rhombohedral Ba2LiO2F (space group R-3m)
functional: DFT (r2SCAN)
formation energy: -2.81 eV per atom

Al3PAsSb (space group P3m1)
functional: DFT (PBEsol)
volume: 24.1 Å³ per atom

monoclinic RbNa3Ga4H4 (space group Pm)
functional: SevenNet-0 (machine-learned potential)
remark: without LO-TO splitting
highest zone-center phonon: 1438 cm⁻¹

rhombohedral Bi (space group R-3m), +1.5% uniaxial strain along [11-20]
functional: DFT (PBEsol)
calculated band gap: 0.00 eV
experimental value: unstrained Bi (R-3m): smallest direct gap 0.01 eV (semimetal, gap at L point, approximate)

In6PBi2Sb3 (space group Cm)
functional: DFT (PBEsol)
volume: 34.0 Å³ per atom

monoclinic Fe3Pt (space group P2/m)
functional: EAM (force field)
shear modulus (Hill average): 94.36 GPa
Young's modulus (Hill average): 250.7 GPa
Poisson's ratio (Hill average): 0.328
longitudinal speed of sound in a polycrystal: 5.330 km/s
transverse speed of sound in a polycrystal: 2.695 km/s
elastic Debye temperature: 397.5 K

Ni4AgSe8 (space group F-43m)
functional: PET-OMat-S (machine-learned potential)
shear modulus (Hill average): 19.53 GPa
Young's modulus (Hill average): 52.71 GPa
elastic constant C11: 76.86 GPa
elastic constant C12: 48.98 GPa
elastic constant C44: 24.48 GPa
Poisson's ratio (Hill average): 0.349

monoclinic YAlCl6 (space group C2)
functional: HSE06+D3
lattice constant a: 6.442 Å
lattice constant b: 11.16 Å
lattice constant c: 6.411 Å
density: 2.516 g/cm³
mean distance to the nearest neighbour: 2.369 Å
β of the conventional cell: 109.8 °

tetragonal KLaCl4 (space group P4/mmm)
functional: DFT (PBEsol)
elastic constant C33: 40.78 GPa
elastic constant C44: 9.43 GPa
Poisson's ratio (Hill average): 0.295
longitudinal speed of sound in a polycrystal: 3.985 km/s
transverse speed of sound in a polycrystal: 2.149 km/s
elastic Debye temperature: 234.8 K

trigonal Mn6CN2 (space group P-31m)
functional: DFT (PBEsol)
lowest optical phonon at the zone centre (negative if imaginary): 182.8 cm⁻¹

orthorhombic Ni2Cu3 (space group Immm), (100) biaxial strain, ε = +1%
functional: DFT (PBEsol)
remark: doubtful
spin polarisation near the Fermi level: -20.28 %

monoclinic Pb4Se3Te (space group Cm)
functional: HSE12
remark: doubtful: the cells may differ in a second way, such as a distortion that only some of them made, so their differences needn't come from the stated change
calculated band gap: 0.70 eV

tetragonal YCuZnIn2 (space group I4mm)
functional: PET-OMat-S (machine-learned potential)
shear modulus (Hill average): 26.41 GPa
Young's modulus (Hill average): 70.45 GPa
elastic constant C11: 91.55 GPa
elastic constant C12: 56.86 GPa
elastic constant C13: 59.30 GPa
elastic constant C33: 103.8 GPa

triclinic ScInTeS5 (space group P1), in the InGaTeS5 lattice
functional: DSH
calculated smallest direct gap: 2.636 eV

trigonal Sc2H2FBr3 (space group P3m1), +2.25% shear deformation between [11-20] and [0001]
functional: r2SCAN+D3(BJ)
energy relative to the unstrained cell: 0.212 meV/atom
shear stress: 0.170 GPa

tetragonal Sc2MnAgC (space group P4/mmm)
functional: DFT (r2SCAN)
remark: not the ground state; doubtful
lowest optical phonon at the zone centre (negative if imaginary): 90.22 cm⁻¹

tetragonal Fe4CoPd2Ni (space group I4/mmm), (001) biaxial strain, ε∥ = +2.4%, ε⊥ = 0
functional: DFT (r2SCAN)
magnetic moment: 1.95 μB per atom

tetragonal ZnGa3 (space group P4/mmm)
functional: DFT (r2SCAN)
lattice constant a: 2.751 Å
lattice constant c: 8.940 Å
density: 6.737 g/cm³
mean distance to the nearest neighbour: 2.751 Å
shortest distance from Zn to its first shell of neighbours: 2.751 Å
longest distance from Zn to its first shell of neighbours: 2.850 Å

tetragonal Fe5CoNi2 (space group I4/mmm), (001) biaxial strain, ε = -1%
functional: DFT (PBEsol)
magnetic moment: 1.87 μB per atom

trigonal ZrTi5C4 (space group P3m1)
functional: MS1
calculated band gap: 0.00 eV

orthorhombic Cr2TaNbC4 (space group Imma), ordering with Imma symmetry, 46% of pairs unlike
functional: PET-OMat-S (machine-learned potential)
energy relative to the P2/m order: 5.846 meV/atom

FeAu2In (space group Pmmm), +3% uniaxial strain along [100]
functional: HSE03
volume: 17.8 Å³ per atom

tetragonal Hf5AlRh4 (space group P4/mmm)
functional: DFT (PBEsol)
formation energy: -0.72 eV per atom

orthorhombic Al2Se3 (space group Pna2_1), uniaxial strain ε = +1.6% along [100]
functional: PET-OMAD-S+D3(BJ) (machine-learned potential)
energy relative to the unstrained cell: 1.558 meV/atom
uniaxial stress, positive in tension: 1.489 GPa